Computed values

RPBE on rescaled r2SCAN geometries predicts that a free-standing 0.44 nm thick (101) film of Al3Ti [I4/mmm] (D022 structure, 5 atomic layers, both faces Al-terminated and cut 0.87 Å above the next Al layer) (remark: this method missed its lab check on elements' work functions) has a work function of 3.91 eV.
RPBE//rev-vdW-DF2 predicts that the reaction CH3N(CH2)CH2CN(CH3)CH3* + O* → CH3N(CH)CH2CN(CH3)CH3* + OH* on Ni(111) (remark: not checked against measurements) has a reaction energy at infinite separation of the adsorbed species of 0.33 eV.
r2SCAN+rVV10 gives the band of the bend of H bonded to Ge and Si (the higher in wavenumber of 2 such; one mode per cell) at the reacting site after the step SiH3* → SiH* + H2(g) (at two bonded surface atoms (Ge-SiH3 and Ge-H)) on otherwise hydrogen-covered germanium (110) face (1.4 nm² per periodic cell) (remark: not checked against measurements; this method's intensities are noisy on Si and Ge, and weak ones by twofold or more; the product may have lower forms) an IR band intensity per simulation cell (electric field along the surface normal) of 0.2 km/mol.
r2SCAN-D4//ωB97X-D3(BJ) gives gaseous SiEtCl3 (name: trichloro(ethyl)silane) (remark: this method's mean absolute error is over its lab check's limit) an adiabatic electron affinity (EA_a) of 0.45 eV.
a collision-limit estimate on CCSD(T)//PBE0-D3(BJ) gives the gas-phase reaction Ge(NH2)(NMe2)3 → Ge(NH2)(NMe2)2 + NMe2 (remark: not checked against measurements) a log10 of the upper limit to the high-pressure-limit rate constant (s⁻¹) at 200 °C of -14.4, a log10 of the upper limit to the high-pressure-limit rate constant (s⁻¹) at 300 °C of -8.3 and a log10 of the upper limit to the high-pressure-limit rate constant (s⁻¹) at 400 °C of -4.0.
PBEsol predicts that wurtzite-type Ga0.75Sc0.25N with aluminum substituted on 25% of the cation sites (zero pressure, one Ga24Sc12Al12N48 SQS) (remark: not checked against measurements) has a thickness-extensional coupling factor squared, k_t² of 9.7 %.
RPBE//rev-vdW-DF2 predicts that loss of one H atom from adsorbed Si2H6 to the surface, forming SiH3SiH2* and H*, on Si-terminated TaSi2(10-12) (remark: an adsorbate has partly split; it probably has a faster way to split; the saddle is mainly another motion than the bond's breaking; further bonds break past the saddle) has an E_TS − E_IS, with the adsorbed reactant as initial state of 0.16 eV.
ωB97M-V/C-PCM//B3LYP-D4 with no outer waters predicts that the complexation reaction [CrO2F(OH)] + HF ⇌ [CrO2F2] + H2O in aqueous medium (remark: not checked against measurements, and ωB97M-V/SMD's mean absolute error on binding constants is 8.1 log units) has a logarithm of the equilibrium constant (log_10 K) at 25 °C of -2.5.